Simulation summary

In the lab, LaRh2 (Fd-3m) shows a = 7.646 Å (C15, X-ray diffraction). At the HSEsol level, C15 LaRh2 in Fd-3m shows an a of 7.547 Å.